| Compound | Method | Formation energy per atom [eV per atom] | experiment |
|---|---|---|---|
| monoclinic lithium zirconate | PBEsol | -2.79 | formation enthalpy = -1760.2 kJ/mol (298.15 K) |
| orthorhombic Ag₈S₆Si | r²SCANh | -0.33 | - |